Calculated properties

## InGaAs₂ in P3m1, No. 156, -3% biaxial strain in (101̄0), no Poisson relaxation
LAK results
computed E_gap: 0.41 eV
experimental value: unstrained Ga0.5In0.5As (alloy, F-43m): band gap 0.81 eV